Q: What does r2SCAN meta-GGA give for an O atom (bonded to 4 Zn; 3.86 Å from the defect) at an O vacancy (charge +2; the missing O was bonded to 4 Zn; nearest metals Zn at 1.9 Å, Zn at 2.2 Å, Zn at 2.5 Å, Zn at 2.5 Å and Zn at 3.3 Å) in amorphous In-Zn oxide (In:Zn = 1:5) (remark: not checked against measurements; a learned potential made the glass; without the cell's charged background, about 0.2 eV higher per unit of positive charge; with the core hole its sign may differ)?
A: The initial-state chemical shift of the O 1s binding energy from its mean in the defect-free film is 0.28 eV and the initial-state O 1s core-level binding energy shift relative to the same atom in the defect-free structure is 0.00 eV.

Q: What does r2SCAN meta-GGA give for an O atom (bonded to 2 In and 2 Ga; 2.55 Å from the defect) at an O vacancy (charge +2; the missing O was bonded to 1 In and 2 Ga; nearest metals Ga at 2.1 Å, Ga at 2.4 Å, Ga at 2.8 Å, In at 3.2 Å and Ga at 3.4 Å) in amorphous In-Ga oxide (In:Ga = 1:2) (remark: not checked against measurements; a learned potential made the glass; includes a lasting rearrangement of the glass; without the cell's charged background, about 0.2 eV higher per unit of positive charge; with the core hole its sign may differ)?
A: The initial-state chemical shift of the O 1s binding energy from its mean in the defect-free film is 0.14 eV and the initial-state O 1s core-level binding energy shift relative to the same atom in the defect-free structure is 0.35 eV.

Task: estimate the r2SCAN meta-GGA result for an O atom (bonded to 1 In, 1 Ga and 1 Zn; 3.83 Å from the defect) at an O vacancy (charge +2; the missing O was bonded to 2 In and 2 Zn; nearest metals Zn at 2.1 Å, In at 2.2 Å, In at 2.6 Å, Zn at 2.8 Å and Zn at 3.1 Å) in amorphous In-Ga-Zn-O (In:Ga:Zn = 5:1:6) (remark: not checked against measurements; a learned potential made the glass; without the cell's charged background, about 0.2 eV higher per unit of positive charge; with the core hole its sign may differ).
Answer: initial-state chemical shift of the O 1s binding energy from its mean in the defect-free film -0.28 eV and initial-state O 1s core-level binding energy shift relative to the same atom in the defect-free structure 0.00 eV

Task: estimate the r2SCAN meta-GGA result for an O atom (bonded to 2 In and 2 Zn; 3.82 Å from the defect) at an O vacancy (charge 0; the missing O was bonded to 1 In and 2 Zn; nearest metals Zn at 1.6 Å, Zn at 1.6 Å, In at 1.9 Å, Zn at 3.3 Å and Zn at 3.4 Å) in In-Zn-O in the amorphous phase (In:Zn at. ratio 1:2) (remark: not checked against measurements; a learned potential made the glass; with the core hole its sign may differ).
Answer: initial-state chemical shift of the O 1s binding energy from its mean in the defect-free film -0.22 eV and initial-state O 1s core-level binding energy shift relative to the same atom in the defect-free structure 0.00 eV

Q: What does r2SCAN meta-GGA give for an O atom (bonded to 1 In, 1 Ga and 2 Zn; 2.56 Å from the defect) at an O vacancy with one H 2.9 Å away (charge -1; as H on metal; the missing O was bonded to 1 Ga and 2 Zn; the metals nearest to the vacant site are Ga at 1.5 Å, Zn at 1.7 Å, Zn at 1.8 Å, Zn at 2.7 Å and Ga at 3.3 Å) in amorphous In-Ga-Zn-O (In:Ga:Zn = 1:3:6) (remark: not checked against measurements; a learned potential made the glass; metals trap two of the electrons, and in HSE06 such forms are almost never as stable as charge +1; without the cell's charged background, about 0.2 eV higher per unit of positive charge; with the core hole its sign may differ)?
A: The initial-state chemical shift of the O 1s binding energy from its mean in the defect-free film is 0.16 eV and the initial-state O 1s core-level binding energy shift relative to the same atom in the defect-free structure is -0.40 eV.

Task: estimate the r2SCAN meta-GGA result for an O atom (neighbours Ga at 1.92 Å (which has 4 O), Ga at 1.96 Å (4 O), Ga at 1.97 Å (4 O), In at 2.45 Å (6 O); 2.22 Å from the defect) at an O vacancy (charge +2; the missing O was bonded to 1 In and 2 Ga; nearest metals Ga at 1.9 Å, Ga at 2.1 Å, In at 2.1 Å, In at 3.3 Å and Ga at 3.5 Å) in amorphous In-Ga-Zn oxide (In:Ga:Zn = 3:2:1) (remark: not checked against measurements; a learned potential made the glass; includes a lasting rearrangement of the glass; without the cell's charged background, about 0.2 eV higher per unit of positive charge; with the core hole its sign may differ).
Answer: initial-state chemical shift of the O 1s binding energy from its mean in the defect-free film 1.42 eV and initial-state O 1s core-level binding energy shift relative to the same atom in the defect-free structure 1.34 eV

Task: estimate the r2SCAN meta-GGA result for an O atom (bonded to 4 In; 2.87 Å from the defect) at an O vacancy (charge 0; the missing O was bonded to 4 In; nearest metals In at 1.6 Å, In at 2.2 Å, In at 2.2 Å, In at 2.6 Å and In at 3.6 Å) in amorphous In-Ga oxide (In:Ga = 2:1) (remark: not checked against measurements; a learned potential made the glass; with the core hole its sign may differ).
Answer: initial-state chemical shift of the O 1s binding energy from its mean in the defect-free film 0.62 eV and initial-state O 1s core-level binding energy shift relative to the same atom in the defect-free structure 0.30 eV

Q: What does r2SCAN meta-GGA give for an O atom (bonded to 3 In; 3.63 Å from the defect) at an O vacancy (charge +2; the missing O was bonded to 3 In; nearest metals In at 2.0 Å, In at 2.5 Å, In at 3.4 Å, In at 3.5 Å and In at 3.7 Å) in In-Zn-O in the amorphous phase (In:Zn at. ratio 2:1) (remark: not checked against measurements; a learned potential made the glass; without the cell's charged background, about 0.2 eV higher per unit of positive charge; with the core hole its sign may differ)?
A: The initial-state chemical shift of the O 1s binding energy from its mean in the defect-free film is -0.71 eV and the initial-state O 1s core-level binding energy shift relative to the same atom in the defect-free structure is -0.15 eV.

Task: estimate the r2SCAN meta-GGA result for an O atom (bonded to 1 In and 2 Zn; 3.91 Å from the defect) at an O vacancy with one H 3.6 Å away (charge -1; as H on metal; the missing O was bonded to 1 Ga and 3 Zn; the metals nearest to the vacant site are Zn at 1.2 Å, Ga at 1.6 Å, Zn at 2.4 Å, Ga at 3.0 Å and Ga at 3.5 Å) in amorphous In-Ga-Zn-O (In:Ga:Zn = 1:3:2) (remark: not checked against measurements; a learned potential made the glass; metals trap two of the electrons, and in HSE06 such forms are almost never as stable as charge +1; without the cell's charged background, about 0.2 eV higher per unit of positive charge; with the core hole its sign may differ).
Answer: initial-state chemical shift of the O 1s binding energy from its mean in the defect-free film -0.24 eV and initial-state O 1s core-level binding energy shift relative to the same atom in the defect-free structure 0.15 eV

Task: estimate the r2SCAN meta-GGA result for an O atom (bonded to 3 Ga; 2.86 Å from the defect) (the higher in shift of 2 such) at interstitial H (charge +1; as a hydroxyl; nearest metals Ga at 2.5 Å, Ga at 2.5 Å, Ga at 2.8 Å, Ga at 2.9 Å and Ga at 3.2 Å) in amorphous-phase Ga2O3 (remark: not checked against measurements; a learned potential made the glass; includes a lasting rearrangement of the glass; without the cell's charged background, about 0.2 eV higher per unit of positive charge; with the core hole its sign may differ).
Answer: initial-state chemical shift of the O 1s binding energy from its mean in the defect-free film 0.41 eV and initial-state O 1s core-level binding energy shift relative to the same atom in the defect-free structure 0.07 eV

Q: What does r2SCAN meta-GGA give for an O atom (bonded to 1 In, 1 Ga and 2 Zn; to 1 In, 1 Ga and 1 Zn without the defect; 3.96 Å from the defect) at interstitial H (charge +1; as a hydroxyl; nearest metals Ga at 2.3 Å, In at 2.6 Å, In at 2.7 Å, In at 2.9 Å and In at 2.9 Å) in amorphous In-Ga-Zn-O (In:Ga:Zn = 2:3:1) (remark: not checked against measurements; a learned potential made the glass; without the cell's charged background, about 0.2 eV higher per unit of positive charge; with the core hole its sign may differ)?
A: The initial-state chemical shift of the O 1s binding energy from its mean in the defect-free film is 0.16 eV and the initial-state O 1s core-level binding energy shift relative to the same atom in the defect-free structure is -0.10 eV.

Task: estimate the r2SCAN meta-GGA result for an O atom (bonded to 3 Ga; 3.02 Å from the defect) at an O vacancy holding one H (charge -1; as H on metal; the missing O was bonded to 3 Ga; nearest metals Ga at 1.9 Å, Ga at 2.1 Å, Ga at 2.2 Å, Ga at 3.2 Å and Ga at 3.3 Å) in In-Ga-O in the amorphous phase (In:Ga at. ratio 1:5) (remark: not checked against measurements; a learned potential made the glass; metals trap two of the electrons, and in HSE06 such forms are almost never as stable as charge +1; without the cell's charged background, about 0.2 eV higher per unit of positive charge; with the core hole its sign may differ).
Answer: initial-state chemical shift of the O 1s binding energy from its mean in the defect-free film -0.25 eV and initial-state O 1s core-level binding energy shift relative to the same atom in the defect-free structure -0.12 eV

Task: estimate the r2SCAN meta-GGA result for an O atom (bonded to 1 In and 3 Zn; 2.47 Å from the defect) at an O vacancy holding one H (charge +1; as H on metal; the missing O was bonded to 1 Ga and 2 Zn; nearest metals Ga at 1.8 Å, Zn at 1.9 Å, Zn at 2.1 Å, Zn at 2.9 Å and Ga at 3.3 Å) in amorphous In-Ga-Zn oxide (In:Ga:Zn = 2:1:3) (remark: not checked against measurements; a learned potential made the glass; without the cell's charged background, about 0.2 eV higher per unit of positive charge; with the core hole its sign may differ).
Answer: initial-state chemical shift of the O 1s binding energy from its mean in the defect-free film 0.23 eV and initial-state O 1s core-level binding energy shift relative to the same atom in the defect-free structure 0.30 eV

Q: What does r2SCAN meta-GGA give for an O atom (neighbours Ga at 1.90 Å (which has 5 O), Zn at 1.99 Å (3 O), In at 2.20 Å (5 O), In at 2.22 Å (5 O); 2.56 Å from the defect) at interstitial H (charge -1; as H on metal; nearest metals Zn at 1.8 Å, In at 1.9 Å, Ga at 2.9 Å, Zn at 2.9 Å and In at 3.1 Å) in amorphous In-Ga-Zn-O (In:Ga:Zn = 1:4:1) (remark: not checked against measurements; a learned potential made the glass; usually not the lowest form at this charge; without the cell's charged background, about 0.2 eV higher per unit of positive charge; with the core hole its sign may differ)?
A: The initial-state chemical shift of the O 1s binding energy from its mean in the defect-free film is -0.47 eV and the initial-state O 1s core-level binding energy shift relative to the same atom in the defect-free structure is -0.50 eV.

Task: estimate the r2SCAN meta-GGA result for an O atom (bonded to 1 In and 3 Zn; 3.85 Å from the defect) at an O vacancy (charge 0; the missing O was bonded to 4 Zn; nearest metals Zn at 1.6 Å, Zn at 1.9 Å, Zn at 1.9 Å, Zn at 3.0 Å and In at 3.6 Å) in amorphous In-Ga-Zn-O (In:Ga:Zn = 1:1:4) (remark: not checked against measurements; a learned potential made the glass; with the core hole its sign may differ).
Answer: initial-state chemical shift of the O 1s binding energy from its mean in the defect-free film 0.04 eV and initial-state O 1s core-level binding energy shift relative to the same atom in the defect-free structure -0.14 eV

Task: estimate the r2SCAN meta-GGA result for an O atom (bonded to 5 In; 3.20 Å from the defect) at an O vacancy (charge +2; the missing O was bonded to 3 In and 2 Zn; nearest metals In at 2.3 Å, Zn at 2.5 Å, In at 2.5 Å, Zn at 2.5 Å and In at 2.6 Å) in amorphous In-Ga-Zn-O (In:Ga:Zn = 4:1:1) (remark: not checked against measurements; a learned potential made the glass; includes a lasting rearrangement of the glass; without the cell's charged background, about 0.2 eV higher per unit of positive charge; with the core hole its sign may differ).
Answer: initial-state chemical shift of the O 1s binding energy from its mean in the defect-free film 0.25 eV and initial-state O 1s core-level binding energy shift relative to the same atom in the defect-free structure 0.14 eV

Task: estimate the r2SCAN meta-GGA result for an O atom (bonded to 3 Ga; 2.43 Å from the defect) at interstitial H (charge -1; as H on metal; nearest metals Ga at 1.6 Å, Ga at 2.3 Å, Ga at 2.8 Å, Ga at 2.9 Å and Zn at 3.0 Å) in amorphous Ga-Zn oxide (Ga:Zn = 5:1) (remark: not checked against measurements; a learned potential made the glass; usually not the lowest form at this charge; without the cell's charged background, about 0.2 eV higher per unit of positive charge; with the core hole its sign may differ).
Answer: initial-state chemical shift of the O 1s binding energy from its mean in the defect-free film 0.07 eV and initial-state O 1s core-level binding energy shift relative to the same atom in the defect-free structure -0.13 eV

Q: What does r2SCAN meta-GGA give for an O atom (of a hydroxyl; neighbours In at 2.30 Å (which has 6 O), In at 2.31 Å (6 O); H at 0.975 Å; 0.98 Å from the defect) at interstitial H (charge -1; as a hydroxyl; nearest metals In at 2.7 Å, In at 2.8 Å, Zn at 2.9 Å, In at 3.2 Å and In at 3.3 Å) in amorphous In-Ga-Zn-O (In:Ga:Zn = 10:1:1) (remark: not checked against measurements; a learned potential made the glass; it may ionize in a larger cell; metals trap two of the electrons, and in HSE06 such forms are almost never as stable as charge +1; without the cell's charged background, about 0.2 eV higher per unit of positive charge; with the core hole its sign may differ)?
A: The initial-state chemical shift of the O 1s binding energy from its mean in the defect-free film is 0.36 eV and the initial-state O 1s core-level binding energy shift relative to the same atom in the defect-free structure is 0.33 eV.

Q: What does r2SCAN meta-GGA give for an O atom (bonded to 4 Ga; to 3 Ga without the defect; 3.50 Å from the defect) at an O vacancy holding one H (charge -1; as H on metal; the missing O was bonded to 3 Ga; nearest metals Ga at 1.6 Å, Ga at 1.7 Å, Ga at 2.2 Å, Zn at 3.3 Å and Ga at 3.5 Å) in Ga-Zn-O in the amorphous phase (Ga:Zn at. ratio 2:1) (remark: not checked against measurements; a learned potential made the glass; metals trap two of the electrons; without the cell's charged background, about 0.2 eV higher per unit of positive charge; with the core hole its sign may differ)?
A: The initial-state chemical shift of the O 1s binding energy from its mean in the defect-free film is 0.28 eV and the initial-state O 1s core-level binding energy shift relative to the same atom in the defect-free structure is -0.14 eV.

Q: What does r2SCAN meta-GGA give for an O atom (bonded to 3 In and 1 Zn; to 4 In without the defect; 2.79 Å from the defect) at an O vacancy holding one H (charge -1; as H on metal; the missing O was bonded to 4 In; nearest metals In at 1.9 Å, In at 2.0 Å, In at 2.3 Å, In at 2.9 Å and Zn at 3.7 Å) in amorphous In-Zn oxide (In:Zn = 5:1) (remark: not checked against measurements; a learned potential made the glass; it may ionize in a larger cell; metals trap two of the electrons, and in HSE06 such forms are almost never as stable as charge +1; without the cell's charged background, about 0.2 eV higher per unit of positive charge; with the core hole its sign may differ)?
A: The initial-state chemical shift of the O 1s binding energy from its mean in the defect-free film is -0.38 eV and the initial-state O 1s core-level binding energy shift relative to the same atom in the defect-free structure is -0.01 eV.

Q: What does r2SCAN meta-GGA give for an O atom (bonded to 3 In and 1 Ga; 3.83 Å from the defect) at an O vacancy holding two H (charge +2; as one H on metal and a hydroxyl; the missing O was bonded to 1 In and 2 Zn; nearest metals Zn at 1.9 Å, Zn at 2.0 Å, In at 2.1 Å, In at 3.3 Å and Ga at 3.4 Å) in amorphous In-Ga-Zn-O (In:Ga:Zn = 3:1:2) (remark: not checked against measurements; a learned potential made the glass; without the cell's charged background, about 0.2 eV higher per unit of positive charge; with the core hole its sign may differ)?
A: The initial-state chemical shift of the O 1s binding energy from its mean in the defect-free film is 0.01 eV and the initial-state O 1s core-level binding energy shift relative to the same atom in the defect-free structure is 0.05 eV.

Task: estimate the r2SCAN meta-GGA result for an O atom (bonded to 2 In and 2 Zn; 2.65 Å from the defect) at an O vacancy with one H 3.4 Å away (charge -1; as H on metal; the missing O was bonded to 3 In and 1 Zn; the metals nearest to the vacant site are Zn at 1.6 Å, In at 1.9 Å, In at 1.9 Å, In at 2.8 Å and In at 3.4 Å) in In-Zn-O in the amorphous phase (In:Zn at. ratio 1:1) (remark: not checked against measurements; a learned potential made the glass; it may ionize in a larger cell; metals trap two of the electrons, and in HSE06 such forms are almost never as stable as charge +1; without the cell's charged background, about 0.2 eV higher per unit of positive charge; with the core hole its sign may differ).
Answer: initial-state chemical shift of the O 1s binding energy from its mean in the defect-free film 0.05 eV and initial-state O 1s core-level binding energy shift relative to the same atom in the defect-free structure -0.04 eV

Q: What does r2SCAN meta-GGA give for an O atom (neighbours Zn at 1.89 Å (which has 4 O), Zn at 1.91 Å (4 O), In at 2.13 Å (6 O)) in amorphous In-Ga-Zn-O (In:Ga:Zn = 1:1:2) (defect-free, melt-quenched sample 8) (remark: not checked against measurements; a learned potential made the glass)?
A: The initial-state chemical shift of the O 1s binding energy from its mean in the defect-free film is -0.56 eV.

Task: estimate the r2SCAN meta-GGA result for an O atom (bonded to 2 In and 2 Zn; to 2 In and 1 Zn without the defect; 3.59 Å from the defect) at interstitial H (charge -1; as H on metal; nearest metals Ga at 1.8 Å, In at 1.9 Å, Zn at 3.0 Å, In at 3.4 Å and In at 3.4 Å) in amorphous In-Ga-Zn oxide (In:Ga:Zn = 3:1:1) (remark: not checked against measurements; a learned potential made the glass; usually not the lowest form at this charge; without the cell's charged background, about 0.2 eV higher per unit of positive charge; with the core hole its sign may differ).
Answer: initial-state chemical shift of the O 1s binding energy from its mean in the defect-free film -0.30 eV and initial-state O 1s core-level binding energy shift relative to the same atom in the defect-free structure -0.11 eV